Calculations on TaFePb₂O₆ (Pmm2) with r²SCAN (remark: not the ground state) yield a lattice constant a of 3.961 Å, a b of 8.041 Å, a unit-cell parameter c of 4.134 Å, a calculated density of 9.425 g/cm^3 and a nearest-neighbor distance averaged over all atoms of 2.022 Å.
Calculations on GaB₃N₄ (Imm2) with rev-vdW-DF2 yield an electron band mass of 0.58 m0.
Calculations on Ir₂SrO₆ (P3̄1m) with r²SCAN yield a density of states N(E) averaged over approximately EF ± 0.2 eV of 0.541 states/eV per atom, a DOS spin polarization near EF of 46.23 % and a maximum spin magnetic moment on a single atom of 0.598 μ_B.
With r²SCAN, we obtain for V₂Ti₃N₄ (C2/m) (under 8 GPa) a mean atomic volume of 9.7 Å³ per atom.
Calculations on C7H6N4Te (P-1) with rVV10 (remark: doubtful: the cell isn't fully relaxed) yield an electron band mass of 3.17 m0.
With PBE0, we obtain for α-B (R-3m) (+2.4% biaxial strain in the (11-20) plane, other dimensions held) a calculated electronic band gap of 2.68 eV. In the lab, unstrained B (phase not stated) shows a band gap of 1.55 eV (298 K).
With DFT-LDA, we obtain for In₂B₄PSb₅ (P3m1) a density of states N(E) averaged over approximately EF ± 0.4 eV of 0.341 states/eV per atom.
Calculations on In₂PdAu₃ (P3m1) with GGA-PBEsol yield a mean atomic volume of 18.6 Å³ per atom.